Simulation summary

Calculations on Ti3VCo4 [P4/mmm, #123] with MACE-MPA-0 (machine-learned potential) yield an elastic constant C44 of 58.70 GPa and a Poisson's ratio (Hill average) of 0.410.
Calculations on IrPtGe2Si2 [R-3m] with MACE-MPA-0 (machine-learned potential) yield an elastic constant C44 of 31.73 GPa, a Poisson's ratio (Hill average) of 0.404, a longitudinal speed of sound in a polycrystal of 4.500 km/s, a transverse speed of sound in a polycrystal of 1.805 km/s and an elastic Debye temperature of 236.9 K.